Simulation summary

Task: estimate the r²SCAN+rVV10 result for the neutral point defect Al_Se (site 3 of 8) in InGa2AlSe4 (P3m1, trigonal) (48-atom cell) (remark: doubtful: the moment doesn't fit the electron count, so bands are partly filled on this k-mesh).
Answer: net spin moment of the cell 0.750 μB and largest spin moment on one atom 0.112 μB

Q: What does r2SCAN give for the point defect P_S (next to 3 Ba, 1 Ca and 2 Sr) in Ba2SrCaS4 (P2/m, monoclinic) (1 in 16)?
A: The net spin moment of the cell is 1 μB and the largest spin moment on one atom is 0.638 μB.

Task: estimate the PBEsol result for the point defect Sb_Se in Zn4S2SeTe (I-4, tetragonal) (1 in 5).
Answer: net spin moment of the cell 0.946 μB and largest spin moment on one atom 0.195 μB

Task: estimate the LDA result for Pd substituting for W (site 1 of 2) in monoclinic WO3 (P21/c) (1 in 8) (remark: doubtful: the moment doesn't fit the electron count, so bands are partly filled on this k-mesh).
Answer: net spin moment of the cell 1.333 μB and largest spin moment on one atom 0.129 μB

Task: estimate the TM result for Te substituting for Se in Na2H4NiSe2O10 (P-1) (1 in 4).
Answer: net spin moment of the cell 4 μB and largest spin moment on one atom 1.675 μB

Task: estimate the PBEsol result for the point defect Cd_Bi (3-fold site) in CaBi2TiO6 (R3, rhombohedral) (1 in 6) (remark: doubtful: the moment doesn't fit the electron count, so bands are partly filled on this k-mesh).
Answer: net spin moment of the cell 0.875 μB and largest spin moment on one atom 0.161 μB

Task: estimate the LDA result for the point defect Sn_Al in Cs2LiAlCl6 (P-3m1, trigonal) (25% Sn).
Answer: net spin moment of the cell 1.002 μB and largest spin moment on one atom 0.305 μB

Task: estimate the mTASK result for the point defect Pb_Li (next to 6 Cl) in Li4Cl3Br (Pm-3m, cubic) (1 in 32).
Answer: net spin moment of the cell 0.982 μB and largest spin moment on one atom 0.373 μB